Simulation summary

1. Sc2PdSi2 (C2/m, No. 12), +2.4% uniaxial strain along [001]: DFT (r2SCAN) maximum first-shell bond length around palladium 2.579 Å, mean strain normal to the load axis -0.547 %
2. MnFe3 (R-3m, No. 166), -1.2% uniaxial strain along [0001]: MEAM (force field) volume 11.8 Å³ per atom
3. Co2AgAl4 (R-3m, No. 166), spins ferromagnetic: DFT-PBEsol enthalpy of formation -0.19 eV per atom
4. TiSn2O6 (P-31m, No. 162): MACE-MPA-0 (machine-learned potential) enthalpy of formation -2.12 eV per atom
5. Mn23C6 (Fm-3m, No. 225), at 6 GPa: DFT (r2SCAN) (remark: doubtful) electronic DOS in a window of about ±0.4 eV centered on the Fermi energy 0.755 states/eV per atom, degree of spin polarisation around E_F 0.39 %, highest spin moment of any atom 3.361 μB
6. Tl3ClBr2 (P-3m1, No. 164): SevenNet-l3i5 (machine-learned potential) C44 9.24 GPa, polycrystalline Poisson's ratio ν (Hill average) 0.366, longitudinal wave velocity of the polycrystalline aggregate 2.114 km/s, isotropic aggregate V_S 0.971 km/s, θ_D^el 97.59 K
7. Cs2K2Zn4Sb3P (Cm, No. 8), +1.6% uniaxial strain along [001]: hybrid DFT (HSE06) length of lattice vector a 23.94 Å, lattice parameter b 4.442 Å, lattice parameter c 7.855 Å, ρ_calc 4.220 g/cc, mean nearest-neighbour distance 2.943 Å, smallest first-neighbour distance of cesium 3.851 Å
8. TaSSe, isolated sheet, +3% uniaxial strain along a shortest lattice vector: PET-OMat-S (machine-learned potential) (remark: without LO-TO splitting) maximum zone-center phonon frequency (no LO-TO splitting) 353 cm⁻¹
9. PNO (Cc): MACE-MPA-0 (machine-learned potential) Voigt–Reuss–Hill shear modulus 45.61 GPa, VRH-averaged elastic modulus E 103.8 GPa, polycrystalline Poisson's ratio ν (Hill average) 0.138, longitudinal wave velocity of the polycrystalline aggregate 6.531 km/s, isotropic aggregate V_S 4.233 km/s, θ_D^el 584.1 K
10. CuCo5 (Cmmm, No. 65): DFT-PBEsol volume 10.5 Å³ per atom
11. SnPbMg2Se2Te2 (P3m1, No. 156), -2% biaxial strain in the (0001) plane: DFT (r2SCAN) computed VBM–CBM gap 1.09 eV
12. In7P2As3Sb2 (R3m, No. 160): DFT (r2SCAN) volume 29.5 Å³ per atom